| compound | case | method | remark | segregation energy from a substitutional site in bulk Mo (negative if bound) [eV] |
|---|---|---|---|---|
| bcc Mo Σ13 (431)[-111] symmetric tilt grain boundary containing Cu | substitutional at the most compressed Mo site, one solute per 1.01 nm² | r2SCAN | this method missed its lab check | -0.73 |